Simulation summary

* RaBaI3 (radium barium iodide) (space group Cmc2_1): r2SCAN+rVV10 volume per atom 46.5 Å3/atom
* Ta2Fe3Si (space group P63/mmc): DFT-r2SCAN formation enthalpy -0.37 eV atom⁻¹